Calculations on the reaction N-H* + Hf(MeCp)2Me(OMe) → N-Hf(MeCp)2(OMe)* + CH4 (first ligand exchange) on NH2/NH-terminated β-Si3N4(0001) (6.0 NH2 nm⁻², 6.0 NH nm⁻²) (1.50 nm² simulation cell) with rev-vdW-DF2//r2SCAN+rVV10 (remark: not checked against measurements) yield an adsorption energy before reaction (negative if bound) of -0.65 eV, a reaction energy (from the separated reactants to the separated products) of -1.03 eV, a reaction energy (from the separated reactants to the separated products, at the best site found) of -1.20 eV, a reaction energy (from the separated reactants to the adsorbed products, before desorption) of -1.18 eV and a desorption energy of the gaseous product of 0.15 eV.
With PBEsol, we obtain for the Au adatom on Al/Au-terminated fluorite AuAl2(110) (bulk-truncated surface) (remark: the same calculation in r2SCAN missed its lab check on pure metals' adatoms; may depend on the cell's size; this ideal face wouldn't be stable in equilibrium) a migration barrier (along [-110]) of 0.92 eV and a migration barrier (across [-110]) of 1.16 eV.
With transition-state theory on r2SCAN+rVV10, we obtain for a single Ru adatom on Ta(110) with Ir in a quarter of its top layer (remark: not checked against measurements; the added element's arrangement is assumed) a rate per path of hopping in the easiest direction (25 °C) of 0.0027 s⁻¹, a rate per path of hopping in the easiest direction (100 °C) of 2.8 s⁻¹, a rate per path of hopping in the easiest direction (250 °C) of 7800 s⁻¹ and a rate per path of hopping in the easiest direction (400 °C) of 630000 s⁻¹.
Calculations on silicon-doped SnO2 (space group P42/mnm) with 4.17% of the tin substituted (1.1×10²¹ dopant atoms/cm³) (neutral dopants arranged periodically, fixed undoped r2SCAN cell, without spin-orbit interaction) with LAK on r2SCAN geometries (remark: the same calculation in HSE06 missed its lab check) yield a theoretical change in the band gap on doping (between the host-like band edges) of -0.219 eV.
With rev-vdW-DF2, we obtain for an ordered monolayer of the thiol C11H24OS (R-SH → RS* + H*, R = 11-hydroxyundecyl, H* on a surface anion) on clean (101) facet of anatase-phase TiO2 (coverage 5.17 molecules nm⁻², 2 per surface cell) (remark: this kind of calculation missed its lab check; such tilts were far too large; protons moved, so the layer isn't quite the equation's product) a mean tilt of the tails from the surface normal of 32 degrees.
Calculations on the gas-phase abstraction InF3 + CH3 → InF2 + CH3F with ωB97X-D3(BJ) yield a In-F distance (reacting bond in the first reactant) of 1.92 Å, a In-F Mayer bond order (reacting bond in the first reactant) of 0.91 and a Hirshfeld charge on the In in the first reactant of 0.99 e.
With r2SCAN+rVV10 on rescaled rev-vdW-DF2 geometries, we obtain for subsurface H interstitial in Ru(0001) (10.5 H/nm² adlayer (6 per cell), weakest-bound atom placed in its most stable position at most 2.15 Å beneath the surface, all others adsorbed) (remark: the same calculation in rev-vdW-DF2 missed its lab check on pure metals; reference state: metastable, as a structure with another adatom moved lies lower) an energy relative to H on the surface of 0.90 eV.
With LDA on r2SCAN+rVV10 geometries, we obtain for a free-standing (011) film of 8 cation layers cut from monoclinic (P21/c) Hf0.5Zr0.5O2 (Hf and Zr in alternate planes, at -3% biaxial strain, bare) (remark: not checked against measurements) a surface energy (mean of both faces, relative to the equally strained crystal) of 1.8 J/m2, an energy relative to the bulk monoclinic (P21/c) phase without strain of 529.9 meV per cation, an energy of the equally strained crystal that it was cut from relative to the bulk monoclinic (P21/c) phase without strain of 30.2 meV per cation and a magnitude of the difference between its faces' vacuum levels of 0.08 eV.
With transition-state theory on RPBE//r2SCAN+rVV10, we obtain for the reaction H* + H* → H2(g) (recombinative desorption) at neighbouring atoms of two dimers in one row (Ge-H and Ge-H) on Si(001)-(2×1), bare except at the reaction site (2.36 nm² simulation cell) (remark: r2SCAN+rVV10 missed its lab check on barriers; a state with two lone dangling bonds may have a lower, spin-polarized form) a log10 of the rate constant of crossing the barrier in s⁻¹ (400 °C) of 2.9, a log10 of the rate constant of crossing the barrier in s⁻¹ (600 °C) of 5.3, a log10 of the rate constant of crossing the barrier in s⁻¹ (800 °C) of 6.8 and a log10 of the rate constant of crossing the barrier in s⁻¹ (1000 °C) of 7.8.
With r2SCAN ΔSCF, we obtain for the fluorine-fluorine pair (F_O–F_O) in disilicon dinitride oxide (Si2N2O) (space group Cmc21) (charge 0, atom: F with 2 Si at 1.76 to 1.81 Å, part of the defect) (remark: such values missed their lab check, which had only other elements) a core-level F 1s binding-energy shift (relative to F on O's site at charge +1) of -0.76 eV, an initial-state part of the F 1s shift (relative to F on O's site at charge +1) of -0.73 eV and a final-state (screening) part of the F 1s shift (relative to F on O's site at charge +1) of -0.03 eV.
With rev-vdW-DF2, we obtain for MoO(acac)* → Mo(acac)* + O* on the Mo(110) surface (acac: acetylacetonate) (remark: the barrier may be far too high, as the path may not begin at the reactant's lowest pose) a Mo-O distance in the transition state (breaking bond) of 3.06 Å, a magnitude of the transition state's imaginary frequency (rigid slab) of 55 cm-1, a net Bader charge on the adsorbate in the transition state of -2.13 e and a zero-point correction to the forward barrier of -0.01 eV.
Calculations on aluminum nitride (AlN) (space group P63mc) (wurtzite phase, strained uniaxially along the (11-20) normal, zero transverse strain) with r2SCAN yield a longitudinal modulus (at small strain) of 411 GPa.
With optB88-vdW//rev-vdW-DF2, we obtain for the loss of one H atom from adsorbed PH2 to the Al/Ir-terminated IrAl(110) surface, leaving PH* and H* (remark: not checked against measurements) a reaction energy (each species adsorbed separately) of -0.09 eV.
Calculations on the chlorine-yttrium pair (Cl_O–Y_Zr) in monoclinic zirconia (charge +4, at a 3-fold site of O, C1 symmetry, atom: the defect's Cl, with 4 O, 3 Zr and 1 Y as neighbours) with r2SCAN (remark: the structure may be metastable in r2SCAN; may depend on the cell's size and k-points) yield a single-atom (Einstein) wavenumber (stiffest axis, with all other atoms held) of 465 cm-1, a single-atom (Einstein) wavenumber (middle axis, with all other atoms held) of 356 cm-1 and a single-atom (Einstein) wavenumber (softest axis, with all other atoms held) of 333 cm-1.
With r2SCAN+rVV10, we obtain for a ferroelectric o-phase (Pca21) Hf0.5Zr0.5O2 (111) layer between two grounded Ru (0001) contacts (6 cation planes thick, ordered alloy, at -1% biaxial strain, hcp Ru strained to fit the film, abrupt single-domain model, polarization counted from cubic fluorite, at the interface that the polarization points toward) (remark: not checked against measurements) an areal density of contacts from the film's Hf to the electrode's Ru of 13.5 per nm², a shortest length of contacts from the film's Hf to the electrode's Ru of 2.99 Å and a mean length of contacts from the film's Hf to the electrode's Ru of 3.30 Å.
Calculations on a carbon substitutional on beryllium in wurtzite beryllium oxide (space group P63mc) (charge state +2, free-carrier scattering neglected, defect concentration 1 × 10²⁰ cm⁻³) with r2SCAN + T-matrix and Boltzmann transport (remark: this method missed its lab check on dopants that give free carriers; the defect's scattering is probably a little low) yield a mean phonon-defect scattering rate from the force-constant change alone (3 THz) of 0.19 ns⁻¹, a mean phonon-defect scattering rate from the force-constant change alone (4 THz) of 0.72 ns⁻¹, a mean phonon-defect scattering rate from the force-constant change alone (6 THz) of 5.7 ns⁻¹, a mean phonon-defect scattering rate from the force-constant change alone (8 THz) of 33 ns⁻¹, a mean phonon-defect scattering rate from the force-constant change alone (12 THz) of 170 ns⁻¹ and a mean phonon-defect scattering rate from the force-constant change alone (16 THz) of 220 ns⁻¹.